Calculated properties

compound; system; theory; remark; Si segregation energy relative to the slab centre (negative if favourable) [eV per Si]
a free-standing (-111) film of 6 cation layers cut from monoclinic (P21/c) ZrO2; with 2 H2O taken up on each face, doped with 1 Si for Zr per 44 Å² cell, dopants in the second cation layer; one-shot HSE06 on r2SCAN+rVV10 orbitals and geometries; the same calculation in r2SCAN+rVV10 missed its lab check; -0.510